When adsorption structure of AlCl3 on bare, non-hydroxylated m-HfO2(-111) (undissociated, 0.76 molecules/nm²) is calculated with RPA@PBEsol//r2SCAN+rVV10 (remark: not checked against measurements; counts from the monomer, though the vapour can be largely dimers), the adsorption energy E_ads (negative = exothermic) is -3.37 eV. We ran r2SCAN on La-substituted wurtzite GaN (8.33% cation-site substitution) ((0001) monodomain film, in-plane biaxial strain -2%, a single quasi-random Ga44La4N48 configuration) (remark: the same calculation in r2SCAN+rVV10 missed its lab check) and found that its d33,f along the film normal is 1.66 pm/V. We ran r2SCAN ΔSCF on r2SCAN+rVV10 geometries on a C atom (in C6H20GeHfN3O3; bonded to 3 H and N; one of 6 alike) of the adsorbed product of the step Ge-O-H* + Hf(NMe2)4 → Ge-O-Hf(NMe2)3* + HNMe2 (earlier: GeCl4 binds at O-H and loses Cl as HCl, then H2O replaces the grafted group's Cl with OH, releasing HCl (three times)) on α-cristobalite SiO2 (101) with silanol number αOH = 4.9 nm⁻² (single silanols) (adsorbate coverage of 0.61 per nm²) (remark: not checked against measurements; the product may have lower forms) and found that its core-level shift (CLS) of C 1s referenced to the C atom with 3 H and one N as nearest neighbors in an isolated Hf(NMe2)4 molecule is -0.38 eV, its initial-state C 1s binding energy shift (vs. C bound to 3 H and N in gaseous TDMAH) is 0.17 eV and its C 1s final-state shift referenced to C bonded to 3 H and N in gaseous TDMAHf is -0.55 eV. When an interstitial carbon atom in MgO (uncharged, 2 unpaired e⁻) is calculated with r2SCAN + T-matrix and Boltzmann transport (remark: this method missed its lab check; leaves out scattering by the defect's spin or reorientation), the defect density required to reduce the lattice thermal conductivity by 10% at 300 K is 2.5e+19 cm^-3 and the defect density required to reduce the lattice thermal conductivity by 50% at 300 K is 3.5e+20 cm^-3. When an antiparallel bilayer of MoSe2 on WSe2 in AbA AcA stacking (bottom-up stacking notation, uppercase anions, strained into a commensurate 1×1 cell) is calculated with HSE06-D3(BJ) on r2SCAN+rVV10 geometries (remark: not checked against measurements; sensitive to the layer spacing, which this method didn't relax), the total energy referenced to the AbA BaB-stacked structure is 138.09 meV per unit cell. When a substitutional nickel dopant in C [Fd-3m] (charge state -1, 3 unpaired electrons, free-carrier scattering neglected, defect concentration 1 × 10²⁰ cm⁻³, T = 300 K, RTA) is calculated with r2SCAN + T-matrix and Boltzmann transport (remark: this method missed its lab check on dopants that give free carriers; leaves out scattering by the defect's spin or reorientation), the frequency below which phonons contribute 50% of κL is 6.3 THz and the MFP below which phonons contribute 50% of the lattice thermal conductivity is 290 nm. We ran transition-state theory on HSE06//r2SCAN+rVV10 with r2SCAN+rVV10's prefactor on a single Si atom adsorbed on monolayer 1T-HfS2 (remark: the same calculation in r2SCAN+rVV10 missed its lab check on barriers; the program warned about an electronic state; may depend on the cell and k-mesh) and found that its adatom hop rate per path along the easy diffusion direction at 25 °C is 7600 s⁻¹, its adatom hop rate per path along the easy diffusion direction at 100 °C is 470000 s⁻¹, its adatom hop rate per path along the easy diffusion direction at 250 °C is 5.2e+07 s⁻¹ and its adatom hop rate per path along the easy diffusion direction at 400 °C is 7e+08 s⁻¹. When an O atom (neighbours In at 2.06 Å (which has 4 O), In at 2.21 Å (4 O), In at 2.24 Å (5 O); 2.84 Å from the defect) at an O vacancy (charge 0; the missing O was bonded to 3 In; nearest metals In at 1.7 Å, In at 2.0 Å, In at 2.6 Å, In at 3.8 Å and In at 3.8 Å) in amorphous In2O3 (1 eV broadening, energy scale calibrated to ZnO's measured peak) is calculated with LAK with a full core hole on r2SCAN geometries (remark: such values missed their lab check; a learned potential made the glass; it may ionize in a larger cell), the O K-edge XAS peak position (5th of 6 peaks) is 542.5 eV and the O K-edge XAS peak position (6th of 6 peaks) is 546.7 eV. When Ru(CO)4⁺ formation from gas-phase RuCl(CO)4 (e⁻ + RuCl(CO)4 → Ru(CO)4⁺ + Cl + 2e⁻) is calculated with r2SCAN-D4//ωB97X-D3(BJ) (remark: not checked against measurements), the thermochemical threshold Eth(0 K) is 10.60 eV. When the removal of one surface atom as GeBr2(g) on Br-adsorbed Ge(100) (θ = 7.8 Br/nm², clean starting surface: p(2×2), buckled dimers) (1.28 nm² surface cell) is calculated with r2SCAN+rVV10 (remark: not checked against measurements; a rebuilt layer, which a real surface needn't reach; an upper bound), the E_rem, lowest value among the sites found, any ligands sourced from the surface is 0.98 eV. We ran ωB97M-V/SMD//B3LYP-D4 with 12 explicit outer waters and a learned potential's vibrations on the aqueous conversion of [In(C2H3N3)2(H2O)4]³⁺ (octahedral, singlet, ligand bound by 2 ring N, protonated at ring N ×2) to [In(C2H3N3)2(H2O)5]³⁺ (pentagonal bipyramidal, singlet, ligand bound by 2 ring N, protonated at ring N ×2) (balanced by liquid water; ligand, in any protonation state: 1,2,4-triazole) (remark: not checked against measurements; unsure by about 10 kJ/mol) and found that its standard-state Gibbs free energy change (25 °C) is 5.0 kJ mol⁻¹. We ran r2SCAN on r2SCAN+rVV10 geometries on a C atom (bonded to 2 H and 2 C) of intact adsorbed EtCOOH on Ru(0001) surface with a 1/4 ML p(2×2) oxygen adlayer in hcp hollow sites (adsorbate coverage of 0.99 per nm²) (remark: the hole is probably overscreened in this small cell) and found that its C Bader charge (core-hole state, incl. hole charge) is -1.06 e and its change in adsorbate Bader electron population from the ground state to the core-hole state (overestimates electron transfer) is 0.40.